DFT results

MgVN$_{2}$ (magnesium vanadium nitride) (#194) was studied in OFR2, where its formation energy equals -1.2 eV per atom.

Within rSCAN, MgAgAlSe3 (Cm) (remark: doubtful: it includes the strain energy of another functional's geometry) is found to have a formation energy of -1.0 eV per atom.